Calculated properties

formula & space group & case & method & remark & result \\
\hline
IGZO & P2/m & F interstitial next to an Al atom occupying a Ga lattice site, ordered cation distribution, stable (not metastable) configuration for each charge state & DD-r2SCAN & not checked against measurements & lowest diagonal component of the elastic dipole tensor in its principal axes, for charge state -1 and a Fermi level at the valence band edge (positive if it swells the crystal) -2.0 eV; intermediate principal value of the elastic dipole tensor (positive = expansive) for charge state -1, Fermi level at the VBM 6.8 eV; maximum principal elastic dipole, charge -1, E$_{F}$ − E$_{VBM}$ = 0 (positive for expansion) 12.3 eV \\
amorphous In-Ga-Zn-O (In:Ga:Zn = 1:2:1) & - & O atom (bonded to 1 Ga and 2 Zn; 3.89 Å from the defect) at interstitial H (charge -1; as a hydroxyl; nearest metals Ga at 2.3 Å, Zn at 2.3 Å, In at 2.6 Å, Ga at 2.8 Å and Ga at 3.0 Å) & r²SCAN & such values missed their lab check; a learned potential made the glass; it may ionize in a larger cell; metals trap two of the electrons, and in HSE06 such forms are almost never as stable as charge +1 & ¹⁷O NMR quadrupolar coupling parameter C_Q 5.32 MHz; η (EFG) 0.65 \\
a single W adatom on bare GaAs(110) & - & including any reaction with the surface & rev-vdW-DF2 & the same calculation in r2SCAN+rVV10 missed its lab check; it reacts with the surface, and a lower structure may well be missing & binding energy relative to the free atom (positive = bound) 4.66 eV \\
a-HfO$_{2}$ with an OH site density of 6.7 sites/nm² & - & reaction [C6H6N]* + HfI4 → I* + [C6H6N]HfI3 at a full inhibitor layer of aniline (bound by aniline + OH* → C6H6N* + H2O; 4.2 per nm²), less one molecule per cell,, 1.19 nm² supercell & HSE06-D3(BJ)//r2SCAN+rVV10 & not checked against measurements; in the adsorbed product the ligand only bridges to the surface; one patch of a glass that a learned potential made & ΔE$_{r}$ for forming the adsorbed products from the non-interacting reactants -0.48 eV \\
CF$_{4}$(a) → CF$_{3}$(a) + F(a) on the Rh(211) facet & - & - & optB88-vdW//rev-vdW-DF2 & the same calculation in rev-vdW-DF2 missed its lab check & activation barrier relative to the adsorbed reactant 1.53 eV; E$_{a}$,app (from the gas-phase reactant) 1.27 eV \\
gamma-VH2 & Fm-3m & - & r2SCAN+rVV10//rev-vdW-DF2 & not checked against measurements & E$_{f}$ -0.3 eV per atom \\
[Ba(C$_{2}$H$_{3}$O$_{2}$)(H$_{2}$O)$_{7}$]⁺(aq) & - & dodecahedral, singlet, ligand bound by 1 carboxyl O; ligand, in any protonation state: acetate & ωB97M-V/SMD//B3LYP-D4 with 12 explicit outer waters & - & net IAO charge on the outer-sphere waters 0.16 e \\
α-cristobalite SiO2(101) with 4.9 single silanols per nm² & - & surface O atom (bonded to Si, and to Hf of the adsorbate; 0.4 Å below the adsorbate-free surface's top heavy atom) beside the adsorbed product of the step Hf-O-H* + GaMe3 → Hf-O-GaMe2* + CH4 (earlier: HfCl4 binds at O-H and loses Cl as HCl, then H2O replaces the grafted group's Cl with OH, releasing HCl (three times)), coverage 0.61 per nm² & r2SCAN+rVV10 & the product may have lower forms & O–Si bond length 1.61 Å; O–Hf bond length to the adsorbate 1.94 Å \\
the first transition state in the aqueous cleavage of the Si-O bond of Si(OH)2-O in the ring Si(OH)2O(Si(OH)2O)3 (a cluster model of SiO2) by H3PO4 & - & 3 further explicit waters, etchant at 1 mol/L, associative path; at this point: Si-O forms & B3LYP-D4/C-PCM & - & Si(central)–O(leaving) bond length 1.642 Å; imaginary frequency magnitude 115 1/cm; incipient Si–O bond length 2.208 Å; entering group–reaction centre–leaving group angle 85 deg \\
AlCl3* on Al-terminated θ-CuAl2(001) & - & - & detailed balance with unit sticking on RPBE//rev-vdW-DF2 & the same calculation in rev-vdW-DF2 missed its lab check on binding energies & log10 of the rate constant for desorption in s⁻¹ at 200 °C 5.0; log10 of the rate constant for desorption in s⁻¹ at 300 °C 6.9; log10 of the rate constant for desorption in s⁻¹ at 400 °C 8.2 \\
the aqueous cleavage of the Si-H bond of Si(SiH3)(NH2)(OH)-H (a cluster model of silicon with nitrogen) by HF2⁻ & - & 3 further explicit waters, etchant at 1 mol/L, associative path & r2SCAN-D4/SMD//B3LYP-D4 & this method missed its lab check & Gibbs free energy of the product complex relative to the separated reactants at 25 °C -109.0 kJ mol⁻¹ \\
cuprous oxide & Pn$\bar{3}$m & Zn atom occupying a Cu lattice site, lowest formation energy configuration for each q & HSEsol & not checked against measurements & relaxation volume at charge +1, Fermi level at the top of the valence band 2.8 Å³; relaxation volume (charge state +1, electron reservoir at the CBM) 6.5 Å³; strain derivative of the defect formation energy, dE_f/dε, for biaxial tension in the (001) plane, q = +1, E$_{F}$ at the VBM -6 meV/%; dE_f/dε for uniaxial stress ∥ [110] (ε > 0 in tension, q = +1, E$_{F}$ = E$_{VBM}$, min. over orientations) -8 meV/%; max ∂E$_{form}$/∂ε for [110] uniaxial stress, tension positive, maximum taken over orientations, charge state q = +1, ε$_{F}$ = VBM 5 meV/% \\
F transfer to the surface (SiClF* → SiCl* + F*) on the Si-terminated C54-TiSi$_{2}$(111) slab with a preadsorbed Si adlayer of 17.6 atoms nm⁻² & - & surface cell area 1.36 nm² & rev-vdW-DF2 & this method missed its lab check on clean surfaces' barriers; the surface itself rearranges; the layer rearranges into a lower form than its reference; an adsorbed state may be short-lived; the layer has a lower arrangement that the search missed; the search may have missed a lower arrangement of the layer & transition-state energy relative to the separately adsorbed products 0.84 eV \\
gaseous AsH(tBu) & - & name: (tert-butyl)hydridoarsenic & ωB97X-D3(BJ) & - & zero-point energy 3.514 eV \\
sphalerite-type AlN with Sc occupying 41.7% of the cation sublattice & - & fully relaxed, single Al$_{28}$Sc$_{20}$N$_{48}$ SQS & LDA & - & lattice constant a 4.534 Å \\
4H-SiC(0001), with one OH on each top Si atom & - & C atom (in C3H9Si; bonded to 3 H and Si; one of 3 alike) of the adsorbed product of the step O-H* + SiMe3(NMe2) → O-SiMe3* + HNMe2, coverage 1.02 per nm² & HSE06 ΔSCF on r2SCAN+rVV10 geometries & its lab check passed, but had no case like this; an idealized termination; the product may have lower forms & C 1s BE (vs. E$_{vac}$ of the adsorbate-free surface, one-point calibration to experiment) 288.96 eV; C 1s relative binding energy (substrate line set to zero) 1.11 eV \\